Simulation summary

compound & case & theory & shortest In-Mo distance from the solute [angstrom] & Bader partial charge of the In impurity atom [e] & Voronoi cell volume of the In solute [Å^3] \\
\hline
In at the Σ11 (113)[1-10] STGB in bcc Mo & most stable site, one solute atom per 0.99 nm² & DFT (r2SCAN) & 2.82 & 0.13 & 20.7 \\